formula & system & method & remark & result \\
\hline
amorphous Si$_2$N$_2$O surface terminated with 1.7 NH$_2$, 3.4 OH and 3.4 NH groups per nm² & reaction N-H* + Ru(PhEt)(Et-chd) → N-Ru(Et-chd)(PhEt·H)* (Ru(PhEt)(Et-chd) = (1-ethyl-1,4-cyclohexadiene)(ethylbenzene)ruthenium), 1.18 nm² surface unit cell & rev-vdW-DF2//r2SCAN+rVV10 & r2SCAN+rVV10 missed its lab check on barriers; a lower path may exist; crowded by its periodic images; its edge-sharing tetrahedra may be unusually reactive; one patch of a glass that a learned potential made; the slab has a lower form & energy barrier with respect to the adsorbed state 2.04 eV; ΔE‡ relative to the separated reactants 1.20 eV \\
W(110) (clean surface) & reaction Y(MeCp)3 → C18H20Y* + H* (by C-H scission; Y(MeCp)3 = tris(methylcyclopentadienyl)yttrium), 1.13 nm² surface unit cell & r2SCAN+rVV10 & this method missed its lab check on barriers; crowded by its periodic images; the adsorbed molecule has a nearly broken bond & energy barrier with respect to the adsorbed state 0.14 eV \\
pristine (100) surface of TiN & reaction [C6H6N]* + InCp → C5H5* + [C6H6N]In (InCp = (cyclopentadienyl)indium) at a full inhibitor layer of aniline (bound by aniline → C6H6N* + ½ H2; 4.5 per nm²), 1.78 nm² surface unit cell & optB88-vdW//r2SCAN+rVV10 & not checked against measurements; from a constrained structure, not a true saddle; its electronic state is in doubt & energy barrier with respect to the adsorbed state 4.19 eV \\
amorphous HfO2 with 6.7 OH per nm², carrying the product of O-H* + CoCp2 → O-Co(C5H5)* + CpH & reaction Co(C5H5)* + H2 → CoH(C5H5)* + H* (with that H on an atom that held the fragment), 1.19 nm² cell & r2SCAN+rVV10 & not checked against measurements; one patch of a glass that a learned potential made; the precursor's own reaction is doubtful; the reference surface relaxed to a lower form & energy barrier with respect to the adsorbed state 0.72 eV; ΔE‡ relative to the separated reactants 0.65 eV; reaction energy with the products still adsorbed and the surface annealed, referenced to the separated reactants 0.26 eV \\
model native oxide of Mo: a-MoO$_3$, 4.1 OH nm⁻² & reaction O-H* + RuCp2 → O-Ru(C5H5)* + CpH (RuCp2 = bis(cyclopentadienyl)ruthenium), 1.46 nm² surface unit cell & r2SCAN+rVV10 & this method missed its lab check on barriers; a structure isn't fully relaxed; an electron probably moves on adsorption; from a constrained structure, not a true saddle; its electronic state is in doubt; one patch of a glass that a learned potential made; the adsorbed molecule is an ion & energy barrier with respect to the adsorbed state 2.19 eV \\
OH-terminated disordered RuO$_2$ layer on Ru(0001) at 3.8 OH/nm², modelling native ruthenium oxide & reaction C3H9OSi* + H2O → C3H10OSi + OH* at a full inhibitor layer of (dimethylamino)trimethylsilane (bound by SiMe3(NMe2) + H* → SiC3H9* + C2H7N; 2.5 per nm²), 1.57 nm² surface unit cell & RPBE//r2SCAN+rVV10 & r2SCAN+rVV10 missed its lab check on layers' densities and losses; a higher saddle may lie on the way; its electronic state is in doubt; one patch of a glass that a learned potential made & energy barrier with respect to the adsorbed state 1.10 eV; ΔE‡ relative to the separated reactants 0.91 eV \\
bare Ru(0001) & reaction Ir(MeCp)(chd) → Ir(MeCp)* + chd* (Ir(MeCp)(chd) = (1,3-cyclohexadiene)(methylcyclopentadienyl)iridium), 1.01 nm² cell & RPBE//r2SCAN+rVV10 & r2SCAN+rVV10 missed its lab check on barriers; crowded by its periodic images; the adsorbed molecule has a nearly broken bond; the saddle covers only part of the step & energy barrier with respect to the adsorbed state 0.79 eV \\
H/Co(0001) (θ = 1 ML, fcc hollows) & reaction Mo(CO)6 → Mo(CO)5* + CO*, 0.84 nm² surface unit cell & optB88-vdW//r2SCAN+rVV10 & r2SCAN+rVV10 missed its lab check on barriers & energy barrier with respect to the adsorbed state 1.23 eV; ΔE‡ relative to the separated reactants 0.71 eV \\